Simulation summary

supported 2-atom Al cluster on adsorbate-free C54-TiSi2(001), lowest flat-lying form | r2SCAN+rVV10 (remark: the thin slab distorts; the surface is metastable, as it has a lower form) | shortest Al-Al distance within the cluster 2.62 Å | shortest distance to a surface Si atom 2.44 Å | net Hirshfeld spin moment on the cluster 0.0 μB | adhesion energy against the free cluster frozen in this shape (positive if bound) 5.74 eV